DFT results

Within ωB97X-D3(BJ), the gas-phase ligand exchange ReCl5 + Si2H6 → ReHCl4 + SiH3SiH2Cl is found to have an entropy of reaction at 298 K and 1 bar of 34.1 J/(mol K) and a reaction zero-point energy change ΔE_ZPE of 2.3 kJ/mol. Within ωB97X-D3(BJ), the gas-phase oxidative addition Pt(acac)2 + H2 → PtH2(acac)2 (acac: acetylacetonate) is found to have an entropy of reaction at 298 K and 1 bar of -99.6 J/(mol K) and a reaction zero-point energy change ΔE_ZPE of 21.0 kJ/mol. the insertion reaction MoO2I2 + SiH2 → MoO2(SiH2I)I in the gas phase was studied in ωB97X-D3(BJ) (remark: a species has a lower, rearranged form; the bond is only partly broken in the product), where its entropy of reaction at 298 K and 1 bar equals -158.1 J/(mol K) and its reaction zero-point energy change ΔE_ZPE equals 14.9 kJ/mol. the vapor-phase conversion of RhCl(PF3)2 to Rh(N(CH3)2)(PF3)2 by ligand exchange with SiH3N(CH3)2 (byproduct SiH3Cl) was studied in ωB97X-D3(BJ), where its entropy of reaction at 298 K and 1 bar equals -19.4 J/(mol K) and its reaction zero-point energy change ΔE_ZPE equals -1.8 kJ/mol.